LDA run on Sb2Se2Te in R3m finished: calculated widest band gap in the vicinity of the Fermi level = 0.504 eV, calculated energy gap between occupied and unoccupied states = 0.504 eV
HSE06+D3(BJ) run on CdSb2Se4 in C2/m, Hg substituting for Sb, 1 in 12 finished: calculated widest band gap in the vicinity of the Fermi level = 0.778 eV, calculated energy gap between occupied and unoccupied states = 0.000 eV
HSE run on Zn3S2Te in R3m finished: calculated widest band gap in the vicinity of the Fermi level = 1.325 eV, calculated energy gap between occupied and unoccupied states = 1.325 eV
HSE06+D3(BJ) run on NbI5 in P21/c finished: calculated widest band gap in the vicinity of the Fermi level = 0.891 eV, calculated energy gap between occupied and unoccupied states = 0.891 eV [observed: NbI5 (phase not stated): band gap 1.0 eV]
HISS run on β-V2O5 in P21/m finished: calculated widest band gap in the vicinity of the Fermi level = 3.584 eV, calculated energy gap between occupied and unoccupied states = 3.584 eV [observed: V2O5 (orthorhombic, Pmmn): band gap 2.24 eV (semiconducting state, below transition temperature)]
HSE run on Y15PbN16 in Im-3m finished: calculated widest band gap in the vicinity of the Fermi level = 0.275 eV, calculated energy gap between occupied and unoccupied states = 0.000 eV
HSE run on cubic double perovskite Sr2AlTaO6, vanadium incorporated on the tantalum sublattice, 1 in 4 (remark: doubtful) finished: calculated widest band gap in the vicinity of the Fermi level = 3.108 eV
HSE run on Pb3SnSe2Te2 in P1 finished: calculated widest band gap in the vicinity of the Fermi level = 0.646 eV, calculated energy gap between occupied and unoccupied states = 0.646 eV
GGA-PBEsol run on MgCoO3 in R-3 finished: calculated widest band gap in the vicinity of the Fermi level = 0.740 eV, calculated energy gap between occupied and unoccupied states = 0.000 eV
HSE run on Ca2LaFeO6 in R-3, manganese incorporated on the iron sublattice, 1 in 4 (remark: not the ground state) finished: calculated widest band gap in the vicinity of the Fermi level = 1.506 eV, calculated energy gap between occupied and unoccupied states = 0.310 eV, total magnetization of the cell = 13 μ_B, maximum local spin moment = 2.864 μ_B
HSE run on stannite Cu2ZnSnSe4, carbon incorporated on the selenium sublattice, 1 in 16 (remark: doubtful: the run may have ended in a false, metastable or unconverged electronic or spin state) finished: calculated widest band gap in the vicinity of the Fermi level = 0.263 eV, calculated energy gap between occupied and unoccupied states = 0.000 eV [observed: undoped Cu2ZnSnSe4 (kesterite): band gap 1.0 eV (direct)]
SCAN0 run on TiGeO4 in P2/c, antimony incorporated on the titanium sublattice, 1 in 4 finished: calculated widest band gap in the vicinity of the Fermi level = 4.319 eV, calculated energy gap between occupied and unoccupied states = 0.000 eV
DD-RSH-CAM run on Y2CI2 in R-3m finished: calculated widest band gap in the vicinity of the Fermi level = 1.336 eV, calculated energy gap between occupied and unoccupied states = 1.336 eV
HSE run on LiZrPdAl in F-43m, tantalum incorporated on the zirconium sublattice, 1 in 8 finished: calculated widest band gap in the vicinity of the Fermi level = 1.050 eV, calculated energy gap between occupied and unoccupied states = 0.000 eV
PBEsol+U run on Ca2Ta2O7 in Fd-3m finished: calculated widest band gap in the vicinity of the Fermi level = 2.292 eV, calculated energy gap between occupied and unoccupied states = 2.292 eV
HSE run on Ga2S2Te in I41md, vanadium incorporated on the gallium sublattice, 1 in 12 (remark: doubtful) finished: calculated widest band gap in the vicinity of the Fermi level = 2.004 eV